Simulation summary

According to ωB97M-V//ωB97X-D3(BJ), the gas-phase ion-pair formation e⁻ + ZnHPh → ZnH⁺ + Ph⁻ + e⁻ (remark: not checked against measurements) has a thermochemical threshold energy at 0 K of 10.23 eV. According to HSE06 ΔSCF, an O atom (bonded to 3 Al at 1.72 to 1.83 Å; 4.7 Å into the amorphous Al2O3 from the interface) in a stack of amorphous SiO2 capped with amorphous Al2O3 (remark: atoms' shifts narrowly missed their lab check; one small model of the interface) has a core-level O 1s binding-energy shift (relative to the mean line inside the amorphous Al2O3) of -0.61 eV. According to BEEF-vdW on rev-vdW-DF2 geometries, an ordered monolayer of the amine C6H7N (R-NH2 → RNH2*, R = phenyl) on adsorbate-free monoclinic HfO2(-111) surface (remark: this kind of calculation missed its lab check; at one density or more, protons moved, so the layer isn't quite the equation's product) has a packing density with the lowest energy per molecule (out of 2.29 and 4.58) of 2.29 molecules/nm². At the DFT-LDA level, m-ZrO2 (P21/c) with Ce on 12.5% of cation sites, layered dopant ordering in contiguous cation planes normal to the polar-phase c axis (Zr28Ce4O64 periodic cell, no epitaxial constraint, relaxed lattice) shows a shortest edge of the pseudocubic cell of 5.134 Å, a middle edge of the pseudocubic cell of 5.229 Å and a longest edge of the pseudocubic cell of 5.278 Å. At the B2GP-PLYP-D3(BJ)//ωB97X-D3(BJ) level, the gas-phase ion-pair formation e⁻ + CoMe(CO)3 → Co(CO)3⁺ + CH3⁻ + e⁻ (remark: not checked against measurements; a ground state's spin is unsure) shows a thermochemical threshold energy at 0 K of 9.93 eV. According to GGA-PBEsol, the fluorine–vacancy pair moving on the nitrogen sublattice in rock-salt TiN in Fm-3m (path: the lowest for long-range travel) (remark: a rival form or path lies close; not checked against measurements) has a migration barrier at a hydrostatic volume change of -1.5% of 2.809 eV, a migration barrier at a hydrostatic volume change of +1.5% of 2.515 eV, a migration barrier at -2% biaxial strain in the (001) plane in the most favourable orientation of 2.795 eV, a migration barrier at +2% biaxial strain in the (001) plane in the most favourable orientation of 2.260 eV, a migration barrier at -1% strain under uniaxial stress along [100] in the most favourable orientation of 2.695 eV and a migration barrier at +1% strain under uniaxial stress along [100] in the most favourable orientation of 2.549 eV. At the ωB97X-D3(BJ) level, gaseous MoO2HCl⁺ (doublet, rearranged, cation of: chlorohydridodioxomolybdenum) shows a Hirshfeld charge on the Mo atom of 1.13 e, a least positive Hirshfeld charge on one O atom of -0.24 e, a most positive Hirshfeld charge on one O atom of -0.17 e, a Hirshfeld charge on the H atom of 0.27 e, a Hirshfeld charge on the Cl atom of 0.03 e and a Hirshfeld spin population on the Mo atom of 0.93. At the scalar-relativistic LDA level, an isolated system of one neutral fluorine atom and one neutral manganese atom (lowest state found, head-on (180° c.m. scattering), c.m. energies) (remark: not checked against measurements) shows a distance of closest approach (at 1 eV) of 1.277 Å, a distance of closest approach (at 3 eV) of 1.238 Å, a distance of closest approach (at 10 eV) of 1.140 Å, a distance of closest approach (at 30 eV) of 0.975 Å, a distance of closest approach (at 100 eV) of 0.747 Å and a distance of closest approach (at 300 eV) of 0.562 Å. At the RPBE-D3//r2SCAN+rVV10 level, SnCl4 adsorbed on the clean, buckled-dimer Si(100)-p(2×2) surface (intact molecule, surface coverage 0.85 nm^-2) (remark: the same calculation in r2SCAN+rVV10 missed its lab check; partly dissociated, with a bond stretched by over 18%; at best metastable, as a reacted form is lower in r2SCAN+rVV10) shows an adsorption energy (negative if bound) of -3.88 eV. At the r2SCAN+rVV10 level, an N atom (bonded to 2 C and Zr; one of 2 alike) of intact adsorbed Zr(NMe2)4 on bare (110) face of NiAl (1.08 nm⁻² coverage) shows a bond length N-C of 1.45 Å, a bond length N-Zr of 2.05 Å and a height above the adsorbate-free surface's top heavy atom of 3.8 Å. At the r2SCAN meta-GGA level, an O atom (neighbours Zn at 2.05 Å (which has 4 O), In at 2.06 Å (4 O), In at 2.16 Å (6 O), In at 2.24 Å (5 O)) in amorphous In-Zn-O with In:Zn = 2:1 (quenched structure 1, no defects) (remark: not checked against measurements; a learned potential made the glass) shows an initial-state O 1s binding-energy shift (relative to its element's mean in the defect-free film) of 0.24 eV. At the transition-state theory on optB88-vdW//r2SCAN+rVV10 level, the reaction O-H* + Ru(EtCp)2 → O-Ru(EtCp)* + EtCpH (Ru(EtCp)2 = bis(ethylcyclopentadienyl)ruthenium) at a full inhibitor layer of butyl(dimethylamino)dimethylsilane (bound by SiMe2(nBu)(NMe2) + H* → SiC6H15* + C2H7N; 0.7 per nm²) on SiOCH, modeled as methylated amorphous SiO2 with 2.8 Si-CH3 and 1.4 OH per nm² (10 Pa gas pressure, 1.45 nm² cell) (remark: not checked against measurements; one patch of a glass that a learned potential made; the slab may have a lower form; with estimated vibrations) shows a log10 of the net rate per site in s⁻¹, ignoring competing reactions (150 °C) of -24.1, a log10 of the net rate per site in s⁻¹, ignoring competing reactions (250 °C) of -18.9 and a log10 of the net rate per site in s⁻¹, ignoring competing reactions (350 °C) of -15.2. According to r2SCAN + T-matrix and Boltzmann transport, Fe on Al's site in alpha-Al2O3 in R-3c (charge +2, 3 unpaired electrons, no free-carrier scattering, 1e20 defects/cm³) (remark: this method missed its lab check on dopants that give free carriers; the defect's scattering is probably a little low; leaves out scattering by the defect's spin or reorientation) has a lattice thermal conductivity at 300 K (perpendicular to c) of 33.2 W/(m K) and a lattice thermal conductivity at 300 K (along c) of 34.6 W/(m K). According to GGA-PBEsol, polar orthorhombic (Pca21) Hf0.5Zr0.5O2 with Se on 3.12% of the anion sites (stress-free, one quasi-random Hf16Zr16O62Se2 cell, single domain, axis 1 the long one and 3 along the polarization as counted from fluorite) (remark: not checked against measurements) has an elastic constant C44 of 52 GPa, an elastic constant C55 of 84 GPa and an elastic constant C66 of 120 GPa. At the transition-state theory with Eckart tunneling on ωB97M-V//ωB97X-D3(BJ) level, the gas-phase reaction Si(CH3)3(OCH3) + C6H5OH → Si(CH3)3(OC6H5) + CH3OH (second reactant: a molecular model of a phenolic hydroxyl; surface modeled: an oxidised carbon mask, or a resist) (remark: not checked against measurements) shows a log10 of the reaction probability per collision (100 °C, high-pressure limit) of -22.6, a log10 of the reaction probability per collision (200 °C, high-pressure limit) of -19.4, a log10 of the reaction probability per collision (300 °C, high-pressure limit) of -17.2 and a log10 of the reaction probability per collision (400 °C, high-pressure limit) of -15.7. At the RPBE ΔSCF on r2SCAN+rVV10 geometries level, a W atom (in Cl3W; bonded to 3 Cl, and to 3 Mo of the surface) of the adsorbed product of the step WCl4* → WCl3* + Cl* (earlier: WCl5 dissociates at its bond to Cl) on bare Mo(110) (coverage 0.89 per nm²) (remark: its lab check passed, but had no case like this; its calibration, in a metal, may not carry over; the product may have lower forms; less sure for a transition metal in a compound) shows a core-level W 4f7/2 binding energy (from the Fermi level, calibrated to one measured line) of 31.22 eV.